Simulation summary

r²SCAN with HSE06 band edges predicts that Si on Ga's site in LaGaOS2 (Pbcm) (in the growth that favours it most) (remark: further charges may be stable) has a formation energy with Fermi level at valence band top (charge +1) of 0.23 eV and a formation energy with Fermi level at valence band top (charge -1) of 6.37 eV.
r²SCAN+rVV10 with HSE06 band edges predicts that a Cd-on-Zn antisite defect (Cd_Zn) in ordered Cd₀.₅Zn₀.₅Te (Cm) (under growth conditions most conducive to the defect, on the 2a site at (0.49, 0, 0.49)) has a formation energy with Fermi level at valence band top (charge 0) of 0.03 eV.